Calculated properties

Crystal & Symmetry & Functional & Atomic volume [Å^3/atom] \\
\hline
AuYZr2 & P4mm & DFT-r2SCAN & 23.7 \\
LiPSr & P-6m2 & PET-OMat-S (machine-learned potential) & 22.6 \\
CdZn3S2Se2 & Cmm2 & DFT-PBEsol & 22.1 \\
NaBSiS4 & I-4 & DFT (LDA) & 19.2 \\
Cd2S3Zn & P3m1 & PET-MAD-S 1.6 (machine-learned potential) & 23.4 \\
AsGa4N2P & Pm & PET-OMAD-S (machine-learned potential) & 16.0 \\
CrF5Li2O & Cm & revPBE0 & 11.9 \\
Al2Se4Te & I4/m & DFT-PBEsol & 25.1 \\